monoclinic MgMnIn4Se7S (Cm, no. 8) / PBEsol / average distance between S and its 4 nearest neighbours 2.614 Å / average distance between Se and its 4 nearest neighbours 2.680 Å
Ni10Si2Se3S (Amm2) / r2SCAN+D3(BJ) / average distance between S and its 4 nearest neighbours 2.185 Å
MgCu2SiTe3S (Pc) / HSE06 / average distance between S and its 4 nearest neighbours 2.330 Å / average distance between Te and its 4 nearest neighbours 2.635 Å
Mg4Hg4SeSTe6 (Cm) / r2SCAN / average distance between S and its 4 nearest neighbours 2.616 Å / average distance between Se and its 4 nearest neighbours 2.709 Å
monoclinic Ag2CdSnTeS2Se (Cm, no. 8) / HSE06 / average distance between S and its 4 nearest neighbours 2.542 Å / average distance between Te and its 4 nearest neighbours 2.784 Å
monoclinic Li2AgAsSeS3 (Cm, no. 8) / PBEsol / average distance between S and its 4 nearest neighbours 2.369 Å / average distance between Se and its 4 nearest neighbours 2.492 Å
triclinic Os4Sb4Te3S (P1, no. 1) / HSE06 / average distance between S and its 4 nearest neighbours 2.528 Å
monoclinic Li2ZnSiS2Te2 (C2, no. 5) / PBEsol / average distance between S and its 4 nearest neighbours 2.328 Å